First-principles data

With HISS, we obtain for the tetragonal Pb2SeTe(1 1 0) surface (I4_1/amd, No. 141) (t_film = 8.9 Å) (remark: doubtful: it includes the strain energy of another functional's geometry) a γ_surf of 0.23 J m-2.
Calculations on the (11-20) surface of Ba2Pd6AlSb (R-3m) (10.3 Å film) with HSE (remark: doubtful: it includes the strain energy of another functional's geometry) yield a γ_surf of 0.82 J m-2.
With HSE, we obtain for the tetragonal HfNb2VC4(1 0 0) surface (I4/mmm, No. 139) (t_film = 8.9 Å) (remark: doubtful: it includes the strain energy of another functional's geometry) a γ_surf of 1.39 J m-2.
With HSE03, we obtain for the (110) surface of Y4ScAg5 (P4/mmm) (9.9 Å film) (remark: doubtful: it includes the strain energy of another functional's geometry) a γ_surf of 1.06 J m-2.
Calculations on the rhombohedral Ta6NbCo6(10-11) surface (R-3m, No. 166) (t_film = 4.2 Å) with GGA-PBEsol yield a γ_surf of 3.25 J m-2.
Calculations on the tetragonal ScIn4N5(1 0 0) surface (I4/m, No. 87) (t_film = 10.9 Å) with MACE-MPA-0 (machine-learned potential) yield a γ_surf of 1.02 J m-2.
Calculations on the (010) surface of VNiGe (Pnma) (5.4 Å film) with PET-OMat-S (machine-learned potential) yield a γ_surf of 2.13 J m-2.
Calculations on the hexagonal caesium bromide(10-10) surface (P6_3/mmc, No. 194) (t_film = 12.9 Å) with HSE yield a γ_surf of 0.13 J m-2.